DFT results

Cu₂Hf in #191, biaxially strained by +1.5% in the (0001) plane by DFT (r2SCAN) (remark: doubtful) => E(ε) − E(0) 5.696 meV/atom